Simulation summary

Task: estimate the PET-MAD-S 1.6 (machine-learned potential) result for monoclinic ZrO$_{2}$ (biaxial ε$_{∥}$ = -1.5%, (001) plane).
Answer: energy relative to the unstrained cell 6.353 meV/atom and mean in-plane stress, positive in tension -5.751 GPa

Q: What does r2SCAN+rVV10 give for rock-salt CdS [Fm-3m] (input structure: Pmmn, No. 59) (remark: doubtful: it includes the strain energy of another functional's geometry)?
A: The formation energy is -0.8 eV/atom.
When CdS (P63mc) is measured, the formation enthalpy is -161.9 kJ/mol (single crystal, 298 K).

Q: What does LDA give for Zr2CoAg [Amm2] (remark: doubtful: it includes the strain energy of another functional's geometry)?
A: The formation energy is -0.1 eV/atom.

Task: estimate the r²SCAN result for SiO$_{2}$ [Ama2].
Answer: lattice constant a 8.310 Å, lattice constant b 8.810 Å, lattice constant c 4.993 Å, density 2.184 g/cm³, mean distance to the nearest neighbour 1.611 Å and shortest distance from Si to another atom 1.611 Å
In experiments on SiO2 (phase not stated), the density is 2.65 g/cm³ (crystalline).